Calculated properties

Task: estimate the r²SCAN result for a Σ19(116) grain boundary in Mo with S at interstitial site 1, O at interstitial site 2 and substitutional O at the tight site.
Answer: per-defect segregation energy -2.38 eV, grain-boundary free volume 1.15 Å and GB resistance-area product (RA) 1.506 fΩ m²

Q: What does r²SCAN give for a (10-12) grain boundary in ruthenium doped interstitially with sulfur at position 2?
A: The per-defect segregation energy is -1.74 eV, the γ_GB is -0.62 J m-2, the grain-boundary free volume is 0.768 Å and the GB resistance-area product (RA) is 0.83 fΩ m².